First-principles data

When a vacancy of P next to interstitial H in zinc-blende GaP in F-43m (charge -1, spin 1/2, about Cs symmetry, nucleus: P with 4 Ga at 2.35 to 2.42 Å, 5.78 Å from the atom with the most spin, mean of 2 alike) is calculated with DD-PBE0 on HSE06 geometries (remark: the isotropic part lacks core polarization), the A_iso(³¹P) is 72.7 MHz and the ³¹P anisotropic hyperfine coupling constant b (A∥ = a + 2b) is 9.61 MHz.

We ran r²SCAN on HSE06 geometries on the (Va(In)–P(In)) defect complex in InP (indium monophosphide) (charge 0, spin 1/2, about Cs symmetry, nucleus: P with 4 In at 2.56 to 2.57 Å, 4.06 Å from the atom with the most spin) (remark: a lower, rearranged state exists; the isotropic part lacks core polarization) and found that its A_iso(³¹P) is 35.2 MHz and its ³¹P anisotropic hyperfine coupling constant b (A∥ = a + 2b) is 14.9 MHz.